the Mo₅Nb₄Ta (110) surface [No. 123] (6.8 Å thick film) was studied in DFT-PBEsol, where its surface energy equals 2.99 J/m2. Within DFT-HSE06, Au₄InPd [No. 12] is found to have a density of states within about 0.2 eV of the Fermi level of 0.247 states/eV per atom. Within MACE-MPA-0 (machine-learned potential), Ag₃Ni₄Pd [No. 69] is found to have an energy of formation of 0.23 eV/atom. Within vdW-DF3-opt1, RhSi₂Ti₂ [No. 127] (remark: doubtful: it includes the strain energy of another functional's geometry) is found to have an energy of formation of -0.89 eV/atom. Within HISS, CHfSZr [No. 164] is found to have a density of states within about 0.4 eV of the Fermi level of 0.170 states/eV per atom. Within DFT (LDA), the ClO₃Tl (112̄0) surface [No. 160] (8.9 Å thick film) is found to have an electron affinity of 3.02 eV. Within DFT-r2SCAN, a neutral O interstitial in KSO4 [P-1] (24-atom cell) is found to have a largest shift of a host atom of 0.925 Å. the Fe₉Pd₂Pt (0001) surface [No. 164] (12.7 Å thick film) was studied in DFT-r2SCAN (remark: doubtful: it includes the strain energy of another functional's geometry), where its surface energy equals 2.01 J/m2.